crystal	symmetry	method	heat of formation [eV atom⁻¹]
CsK₄Hg₃F₁₂	Im3̄	r²SCAN	-2.20